- Sr12Al14O33 [P1, no. 1], neutral Vac_Al: r2SCAN change in total cell magnetization due to one vacancy 1 Bohr magnetons
- HgCdTeSe [R3m, no. 160], neutral Vac_Se: r2SCAN+rVV10 change in total cell magnetization due to one vacancy 0.00 Bohr magnetons
- Ca4MgAu [F-43m, no. 216], neutral Vac_Mg: r2SCAN change in total cell magnetization due to one vacancy 0.00 Bohr magnetons
- pyrite-type MgSe2, neutral Vac_Se: HSE06 change in total cell magnetization due to one vacancy 0.00 Bohr magnetons
- Al2VO4 [Imma, no. 74], neutral Va_V: r2SCAN+U change in total cell magnetization due to one vacancy 1 Bohr magnetons
- V2CdC [P6_3/mmc, no. 194], neutral Va_C: r2SCAN change in total cell magnetization due to one vacancy -1.38 Bohr magnetons
- pyrophanite (MnTiO3) [R-3], neutral O vacancy: r2SCANh change in total cell magnetization due to one vacancy 0.00 Bohr magnetons
- FeCrTeO6 [P4_2nm, no. 102], neutral Vac_Cr: r2SCAN+U change in total cell magnetization due to one vacancy 6 Bohr magnetons